Computed values

polar Pca2_1 Hf0.5Zr0.5O2(001) slab between the (110) faces of two platinum electrodes shorted together, 8 cation planes thick, ordered alloy, fcc Pt strained to fit the film, abrupt single-domain model, polarization counted from cubic fluorite by RPBE on r²SCAN+rVV10 geometries (remark: the same calculation in HSE06 missed its lab check; the electrode is strained by up to 5.7%; an electrode reconstructed) => p-type Schottky barrier with polarisation pointing towards the interface 1.13 eV